[HISS+SOC] ZnAgBaAs2 in I-4m2: computed energy band gap = 0.00 eV
[DFT-LDA] PtWTi2 in Fm-3m: computed energy band gap = 0.00 eV